First-principles data

r2SCAN with HSE06 band edges run on anatase TiO2, Ru substituting for Ti (Ru_Ti) (remark: a charge may not be stable; a further charge may be stable) finished: lowest charge state that is stable = -2 e
RPA+rSE@PBEsol//r2SCAN+rVV10 run on AlCl3 on clean AlN(10-10), associative (non-dissociative) adsorption at 1.08 nm⁻² (remark: not checked against measurements; counts from the monomer, though the vapour can be largely dimers; at best metastable, as a reacted form is lower in r2SCAN+rVV10) finished: adsorption energy, defined as E(adsorbate/surface) − E(surface) − E(free adsorbate) = -4.05 eV
DD-RSH-CAM run on Si2ON2 (Cmc21), Ba on Si's site finished: E_ZPL (electron capture, initial charge -1) = 4.07 eV, Franck–Condon shift for electron capture at charge -1 = 1.38 eV, mean phonon energy of the q → q − 1 electron-capture transition with q = -1 = 93 meV, classical ΔE_b for nonradiative electron capture at charge -1 = 1.32 eV, emission maximum assuming radiative electron capture by a center of charge -1 = 2.69 eV, emission FWHM at 300 K for electron capture in charge state -1 = 0.87 eV
HSE06 run on LiNbO3-type TaLiO3, Cu substituting for Li (Cu_Li) (remark: this method missed its lab check on levels) finished: 0–0 transition energy for hole capture starting from charge state 0 = 3.10 eV, Franck-Condon shift d_FC for capture of a hole by a center of charge 0 = 1.36 eV, ⟨ħω⟩ (h⁺ capture, initial q = 0) = 52 meV, lower bound on the HR factor for hole capture at charge 0 = 26.2, classical hole capture barrier (q = 0) = 0.56 eV, luminescence band maximum for radiative capture of a hole by the defect with charge 0 = 1.74 eV
binary-encounter-Bethe (BEB) theory on Hartree-Fock orbitals with an ωB97M-V threshold run on gaseous Ga(SH)3, name: tris(sulfanyl)gallium (remark: not checked against measurements) finished: maximum of the total ionization cross section σ_ion(E) for electron collisions = 14.3 Å², peak position of the electron-impact ionization cross section = 64 eV
ωB97M-V//ωB97X-D3(BJ) run on H2O⁺ + Co(CO)2(NO) + 2e⁻ fragmentation channel of gas-phase Co(CO)2(NO)(OH2) under electron impact (remark: not checked against measurements; spin-contaminated) finished: minimum energy thermochemically required for the reaction at 0 K = 13.01 eV
LAK on r2SCAN geometries run on a-InGaZnO4 at a low density of 5.53 g/cm³, Zn atom (bonded to 4 O; 3.82 Å from the defect) at an O vacancy holding two H (charge +2; as one H on metal and a hydroxyl; the missing O was bonded to 3 In and 1 Ga; nearest metals Ga at 1.9 Å, In at 2.3 Å, In at 2.4 Å, In at 2.6 Å and In at 3.5 Å) (remark: such values missed their lab check; a learned potential made the glass; includes a lasting rearrangement of the glass; the sign means little, as η is near 1) finished: ⁶⁷Zn quadrupolar coupling constant C_Q = -42.8 MHz
r²SCAN run on B at the Rh(111)/TaN(0001) coincidence interface with Ta-terminated WC-type TaN, most favourable interstitial site, a single solute atom per 1.00 nm², 16:13 in-plane cell ratio, misoriented by 13.9°, TaN strained 1.5%/1.5% (remark: not checked against measurements; an idealized interface, with no sites tried inside the TaN) finished: segregation energy with respect to the interstitial solute in bulk Rh (negative if bound) = -0.27 eV
r2SCAN + Boltzmann transport with a constant mean free path run on LaGeI (P-3m1), DFT-r2SCAN optimised crystal structure (remark: this method missed its lab check; without dispersion, so weakly bound layers or chains may lie too far apart; so anisotropic that a polycrystal's value can lie far from the mean; numerically unsure, as it hardly conducts in one direction) finished: apparent carrier concentration from the magnitude of the mean Hall coefficient at 295 K = 0.237 ×10²² cm⁻³
r2SCAN+rVV10 run on Pbca-phase ZrO2:Y (Y on 6.25% of cation sites) with compensating vacancies on 1.56% and further uncompensated vacancies on 1.56% of O sites, fully relaxed Zr30Y2O62 supercell, one special quasi-random structure (remark: not checked against measurements) finished: smallest pseudocubic lattice constant = 5.047 Å, median of the three pseudocubic lattice parameters = 5.103 Å, longest edge of the pseudocubic cell = 5.267 Å
r²SCAN run on cubic GaAs, As–O defect pair (As_Ga–O_As), charge -1, Cs symmetry, atom: the defect's O, with 2 Ga as neighbours (remark: may depend on the cell's size and k-points) finished: on-site IFC along the stiffest principal axis (rest of the lattice fixed) = 20.7 eV/Å², second-largest eigenvalue of the single-atom Hessian (all other atoms frozen) = 5.41 eV/Å², self-force constant along the softest principal axis with the rest of the lattice frozen = 2.39 eV/Å²
r²SCAN run on β-Si3N4 (P63/m), antisite N on the Si sublattice (N_Si), total magnetization (μB): 0 for q = -3, 1 for q = -4, metastable minimum for q = -3 (remark: a lower electronic state was found; one charge is never the lowest (negative U); the same atoms are lower as another defect; an unsure charge correction; one vibration describes it poorly; such barriers missed their lab check, and real ones can be far lower) finished: classical electron capture barrier at charge -3 from the configuration coordinate diagram = 0.25 eV